Compound	Symmetry	System	Functional	Remark	Result
Si$_{11}$Ge	C2	-	PET-OMAD-S (machine-learned potential)	-	polycrystalline transverse sound velocity 4.058 km/s; Debye temperature (elastic) 512.9 K
Ti$_3$SiN$_2$	P6$_3$/mmc	Ge replacing Si, 1 in 8	DFT-HSE06	-	DOS near E$_F$ (about ±0.4 eV) 0.285 states/eV per atom
silver mercury aluminum sulfide AgHg$_2$AlS$_4$	I$\bar{4}$2m	-	DFT (LDA)	-	electron band mass 0.07 m_0
α-dicobalt silicide	-	Au replacing Si, 1 in 8	DFT-PBEsol	-	ΔE$_{sub}$ 3.77 eV
magnesium lanthanum silver silicide MgLaAgSi$_2$	I$\bar{4}$m2	-	DFT (LDA)	-	DOS near E$_F$ (about ±0.4 eV) 0.412 states/eV per atom
CaSi2	I41/amd	Hf substituting for Ca, 1 in 10	DFT-HSE06	doubtful: it includes the strain energy of another functional's geometry	ΔE$_{sub}$ 0.84 eV
AsNbO$_4$	P$\bar{1}$	neutral interstitial Cu atom, 36-atom cell, from the pure elements	HSE06+D3(BJ)	doubtful: it includes the strain energy of another functional's geometry	formation energy E$_f$ 1.92 eV
gallium aluminum nitride Ga$_3$AlN$_4$	Cm	(010) slab, 6.3 Å film	DFT-PBEsol	-	E$_{vac}$ − E$_{VBM}$ 5.93 eV
niobium molybdenum germanide Nb$_2$MoGe$_6$	C222	(001) slab, 20.1 Å film	DFT (LDA)	-	electron work function 4.27 eV
BiSrBaAt	R3m	-	DFT-HSE06	-	calculated max. energy gap near E$_F$ 1.417 eV; calculated HOMO-LUMO gap 1.417 eV
platinum monoboride	Fmmm	-	HSE12s	-	calculated band-gap energy 0.00 eV
copper rhodium selenide Cu$_2$RhSe$_4$	P2/m	(001) slab, 17.1 Å film	DFT-PBEsol	-	DOS near E$_F$ (about ±0.2 eV) 0.350 states/eV per atom
CaNiIn$_4$ intermetallic	Cmcm	-	DFT-r2SCAN	-	calculated band-gap energy 0.00 eV
Zr5Sn3Si	P63/mcm	neutral Si-on-Sn antisite, 36-atom cell	DFT-PBEsol	-	DOS near E$_F$ (about ±0.4 eV) 0.585 states/eV per atom
Cd4SnSe5	C2/m	Al substituting for Cd (site 1 of 2), 1 in 12	DFT-PBEsol	-	DOS near E$_F$ (about ±0.4 eV) 0.096 states/eV per atom
iron cobalt silicide FeCoSi	Pnma	(010) slab, 5.6 Å film	DFT-r2SCAN	-	DOS near E$_F$ (about ±0.2 eV) 0.719 states/eV per atom; degree of spin polarisation around E$_F$ -39.65 %; highest spin moment of any atom 2.770 μB